Computed values

When C₁₅H₁₀F₅NO in Cc is calculated with r2SCAN+rVV10, the electron mass (at 4° from c) is 16 m_e. We ran r2SCAN+rVV10 on Ca₄PCl₅ in C2/m and found that its field gradient Vzz (P) is 0.54 ×10²¹ V/m² and its field gradient's asymmetry (P) is 0.92.